DFT results

Ga$_3$AlSb$_2$As$_2$ (Cm)
functional: PBE
ΔH$_f$: -0.2 eV atom⁻¹

SnCdGe$_2$N$_4$ (Cm)
functional: HSE06@PBE
calculated energy band gap: 0.9 eV